Computed values

r2SCAN-L gives the Ru_Ir defect in tetragonal CuIr₂Zn₅ [No. 139] (1 of 8 replaced) (remark: doubtful: it includes the strain energy of another functional's geometry) a ΔE_sub of 0.3 eV.
rVV10 gives the B_N defect (next to 6 W) in hexagonal MoN₃W₂ [No. 187] (1 of 12 replaced) (remark: doubtful: it includes the strain energy of another functional's geometry) a ΔE_sub of -1.3 eV.
r2SCAN+D3(BJ) gives the P_Te defect (site 1 of 3) in triclinic ordered MoSe₁.₂₅Te₀.₇₅ [No. 1] (1 of 6 replaced) a ΔE_sub of 0.5 eV.
LDA gives the Ru_Ge defect in chalcopyrite As₂CdGe (1 of 8 replaced) (remark: doubtful: it includes the strain energy of another functional's geometry) a ΔE_sub of 1.4 eV.
r²SCAN predicts that the Hf_Ti defect in triclinic MnSe₄TiV [No. 1] (1 of 4 replaced) has a ΔE_sub of -0.5 eV.
r²SCAN gives the Ge_C defect (next to 4 Si) in orthorhombic C₅Si₄Ti [No. 44] (1 of 25 replaced) a ΔE_sub of 3.4 eV.
HSE06 predicts that Sn substituting for Al in In6AlN7 [R3m] (1 in 4) (remark: doubtful) has a ΔE_sub of 2.7 eV.
PET-MAD-S 1.6 (machine-learned potential) predicts that the Nb_Ta defect in tetragonal FePTa₄ [No. 124] (1 of 16 replaced) has a ΔE_sub of 0.0 eV.
PBEsol gives the Mo_Ge defect (next to 3 Co and 6 Ti) in trigonal CoGeTi [No. 157] (1 of 9 replaced) a ΔE_sub of 3.0 eV.
TM predicts that the Pb_Bi defect in hexagonal Bi₂RhZr₆ [No. 189] (1 of 6 replaced) (remark: doubtful: it includes the strain energy of another functional's geometry) has a ΔE_sub of 0.6 eV.
LDA predicts that Pb substituting for Ge in Li2BaCd2Ge2 [R-3m] (1 in 8) (remark: doubtful: it includes the strain energy of another functional's geometry) has a ΔE_sub of 0.4 eV.
HSE06 gives Al substituting for Ni in TiNiAg [I4mm] (1 in 9) a ΔE_sub of 0.6 eV.